Calculated properties

formula	system	theory	remark	result
pristine Mo(110)	O atom (bonded to 3 Mo of the surface) of the adsorbed product of the step OH* → O* + H* (earlier: OH is adsorbed alone), surface coverage 0.89 nm⁻²	PBEsol ΔSCF on r²SCAN+rVV10 geometries	not checked against measurements; the product may have lower forms	E_B(O 1s) + Φ(adsorbate-free surface) − E_B(O 1s of O bonded to 2 H in gas-phase H2O) -4.62 eV
cyclo-CH(CH3)CH2CH2CH2CH2 adsorbed on Ir(211)	-	detailed balance with unit sticking on r²SCAN+rVV10//rev-vdW-DF2	the same calculation in rev-vdW-DF2 missed its lab check on binding energies	log10(k_d/s⁻¹) for desorption at 200 °C 5.0; log10(k_d/s⁻¹) for desorption at 300 °C 7.0; log10(k_d/s⁻¹) for desorption at 400 °C 8.4
short-circuited SrMoO3(001)/wurtzite Al0.67Sc0.33N(0001)/SrMoO3(001) capacitor with MoO2-terminated electrodes	8 cation planes thick, ordered alloy with zigzag chains of the rarer cation, cubic perovskite SrMoO3 strained to fit the film, single domain, polarity named as it started, at the interface that the polarization points away from	r²SCAN+rVV10	not checked against measurements; the film didn't stay uniform, so its phase and any polarization are only the starting ones; an electrode reconstructed; an interface reacted	number of contacts per unit area between film Sc and electrode Mo atoms 8.4 per nm²; shortest distance from a film scandium atom to an electrode molybdenum atom 2.95 Å; average Sc(film)–Mo(electrode) contact distance 3.38 Å; number of contacts per unit area between film Al and electrode Mo atoms 7.2 per nm²; shortest distance from a film aluminum atom to an electrode molybdenum atom 2.96 Å; average Al(film)–Mo(electrode) contact distance 3.15 Å
gaseous Ir(iPr-amd)(CO)2⁺	doublet, cation of: dicarbonyl(N,N'-diisopropylacetamidinato)iridium	ωB97X-D3(BJ)	-	shortest center-to-ligand Ir-N distance 2.033 Å; longest Ir–N distance from the central atom to a ligand 2.046 Å; centre-to-ligand Ir–C distance 1.897 Å; θ_C-Ir-C 88 degrees; minimum C-Ir-N angle 104 degrees; largest C–Ir–N bond angle 168 degrees